Computed values

| compound | symmetry | system | measured | theory | result |
|---|---|---|---|---|---|
| tetragonal TaNb₂B₂ | P4/mbm | (310) surface | - | r2SCAN meta-GGA | WF 4.1 eV |
| CuPt-ordered InAs₀.₅P₀.₅ | - | - | - | HSE06 hybrid DFT | heat of formation -0.3 eV per atom |
| orthorhombic ScB | Cmcm | - | - | r²SCAN+rVV10 | heat of formation -0.6 eV per atom |
| monoclinic Li₅SiSb₄ | C2/m | (001) surface, alternative termination | - | r2SCAN meta-GGA | WF 3.7 eV |
| cubic Ag₂S | Pn-3m | - | - | the Bethe-Salpeter equation (on r²SCAN's bands) | Bethe-Salpeter binding energy Eb of the first singlet exciton 0.131 eV; exciton singlet–triplet splitting 16.5 meV; energy difference ΔE between the first non-dark singlet state and the lowest singlet state 131 meV |
| orthorhombic Cs₂YBi | Cmcm | - | - | r2SCAN meta-GGA | average volume per atom 63 Å³/atom |
| CuAl2S4 | Fd-3m | (211) surface | - | r2SCAN meta-GGA | γ_surf 0.4 J/m² |
| Li4LuMgP3 | R3m | - | - | r²SCAN+rVV10 | volumetric mass density 3.66 g/cm³; energy above the lowest-energy combination of other phases 33 meV/atom; energy of cohesion 3.63 eV per atom |
| tetragonal CuZnAuSiTe₄ | I-4 | temperature: 300, bands: hse06, carriers: electrons, doping: 19 | - | phonons at Γ and the response to a field (r²SCAN) | εs (AMSET input) 15.1; effective energy of the polar optical phonons 15 meV |
| monoclinic ScV₃O₉ | C2/c | - | - | r²SCAN+rVV10 | heat of formation -2.8 eV per atom |
| orthorhombic HgZn₂Se₃ | Imm2 | bands: hse06, direction: fastest, kelvin: 300, field: 100, length: 50 | - | ensemble Monte Carlo (on r²SCAN's valleys corrected by HSE06) | transient electron drift velocity averaged over the initial 50 nm at 100 kV/cm 4.03 10⁷ cm/s; MC-simulated electron mobility μn along the applied field 1100 cm² V⁻¹ s⁻¹ |
| rhombohedral TlTmS₂ | R-3m | - | - | r²SCAN+rVV10 | volumetric mass density 7.28 g/cm³; energy above the lowest-energy combination of other phases -47 meV/atom |
| rhombohedral Cs₂Pt₃HfTe₆ | R-3m | - | - | r²SCAN+rVV10 | magnetization M 0.0 μB/atom |
| cubic TaCoGe | F-43m | temperature: 300, bands: hse06, carriers: holes, doping: 19 | - | strained cells' stresses (r²SCAN) | longitudinal elastic modulus (AMSET input) 359 GPa |
| rhombohedral AgScSe₂ | R-3m | temperature: 300, bands: hse06, carriers: holes, doping: 19 | - | strained cells' levels (r²SCAN, without spin-orbit coupling) | hole deformation potential Ξh 2.2 eV |
| rhombohedral Sn₂SbTe₂ | R3m | temperature: 300, bands: hse06, carriers: electrons, doping: 19 | - | AMSET without the carriers' screening of phonons (r²SCAN's bands fitted to HSE06's, with spin-orbit coupling) | AMSET-predicted Seebeck coefficient α at room temperature for 10¹⁹ cm⁻³ electron doping -156 μV K⁻¹; (S²σ)_max (n-type, T = 300 K, AMSET) 33.7 μW/(cm K²); n-type PF_max at room temperature (AMSET, best axis) 47.9 μW/(cm K²); ratio of the maximum n-type power factor along the best axis to the worst-axis power factor at the same carrier concentration (AMSET, 300 K) 2.1; peak dimensionless figure of merit for electron carriers at room temperature with an assumed phonon thermal conductivity κph 0.55 |
| Li2TiO3 | Immm | - | - | HSE06 hybrid DFT | magnetization M 0.0 μB/atom |
| cubic ordered LiIn₀.₅Al₀.₅ | F-43m | - | - | r2SCAN meta-GGA | average volume per atom 18 Å³/atom |
| tetragonal B₃As₂P | I-4m2 | temperature: 300 | - | r2SCAN meta-GGA | LTC in the direction of easiest heat flow at room temperature from the phonon Boltzmann equation at the r2SCAN level 437.05 W/(m·K); κL (avg., isotopically pure, 300 K, r2SCAN-BTE) 386.52 W/(m·K); relative weight of four-phonon processes in the scattering of heat-conducting phonons at room temperature (r2SCAN Boltzmann transport) 6.5 %; MFP below which phonons contribute 50% of κ_lat at room temperature (r²SCAN, BTE) 589.3 nm; aa component of the lattice thermal conductivity tensor at room temperature (BTE with r2SCAN force constants) 437.05 W/(m·K); component of the lattice thermal conductivity tensor along b at room temperature (DFT-r2SCAN, BTE) 437.05 W/(m·K) |
| rhombohedral CuBe₃AlO₅ | R3m | temperature: 300 | - | Boltzmann equation in r²SCAN | lattice thermal conductivity (κxx + κyy + κzz)/3 at room temperature (r2SCAN, BTE) 85.51 W/(m·K); lowest principal lattice thermal conductivity at room temperature from the phonon Boltzmann equation with r2SCAN force constants 31.49 W/(m·K); lattice thermal conductivity anisotropy ratio κ_max/κ_min at room temperature (BTE, r2SCAN) 3.57; average relative linewidth ⟨Γ/ω⟩ at room temperature from the r2SCAN phonon Boltzmann equation 0.57 %; relative coherence contribution to the lattice thermal conductivity at room temperature (BTE, r2SCAN) 0.25 % |
| RhSn3 | Cmce | - | - | r²SCAN+rVV10 | volumetric mass density 8.84 g/cm³; energy above the lowest-energy combination of other phases 17 meV/atom; energy of cohesion 4.37 eV per atom; electronic DOS g(EF) 0.28 per eV per atom |
| MgVSiO4 | Imma | - | - | r²SCANh | magnetization M 0.0 μB/atom |
| tetragonal AgInTe₂ | I-42d | temperature: 300 | thermal conductivity = 0.015 W/(cm K) (chalcopyrite) | Boltzmann equation in PET-MAD, on a structure that the potential relaxed and DFT didn't | average κL at room temperature (MLIP, BTE) 1.72 W/(m·K); highest principal lattice thermal conductivity at room temperature from the Peierls–Boltzmann equation with a machine-learned force field 1.80 W/(m·K); lattice thermal conductivity along the least conductive direction at room temperature (BTE, machine-learned potential) 1.68 W/(m·K); MLIP-based Boltzmann-transport lattice thermal conductivity anisotropy (highest/lowest direction) at room temperature 1.08; mean lattice contribution to the thermal conductivity at room temperature with all elements monoisotopic (Boltzmann equation, machine-learnt potential) 1.72 W/(m·K); average fractional linewidth Γ/ω at room temperature from the phonon BTE with an ML potential 5.79 % |
| Ba8Rh2Pt | C2/m | - | - | r²SCAN+rVV10 | rigidity modulus 5 GPa; Young's modulus of elasticity 14 GPa |
| orthorhombic WO₃ | Aea2 | - | WO3 (P21/c): smallest direct gap = 3.5 eV (direct optical gap, photoelectrochemical), density = 7.16 g/cm³ (crystalline, approximate) | HSEsol | calculated direct gap Eg^dir 3.14 eV; volumetric mass density 7.00 g/cm³; energy above the lowest-energy combination of other phases 8 meV/atom |
| monoclinic ordered In₁.₅Al₀.₅TiSe₅ | Cm | (100) surface | - | r²SCAN+rVV10 | γ_surf 0.3 J/m² |
| monoclinic SrTi₃O₇ | P2₁/m | (11-1) surface | - | r2SCAN meta-GGA | γ_surf 1.0 J/m² |
| tetragonal CoRuN₂ | I-42d | - | - | r2SCAN meta-GGA | average volume per atom 11 Å³/atom |
| SiF4 | I4/mmm | - | - | HSE06 hybrid DFT | calculated direct gap Eg^dir 8.94 eV |
| PtZn4 | Cm | (130) surface | - | r2SCAN meta-GGA | γ_surf 1.2 J/m² |
| cubic RhIrAl₂ | Fm-3m | - | - | r2SCAN meta-GGA | bulk modulus B0 233 GPa |
| cubic Ba₈Pb₂Sn₃Sb₃O₂₄ | Pm-3m | wavelength: 555, thickness: 200 | - | r²SCAN, from the optical spectrum | ωp,intra 1.20 eV |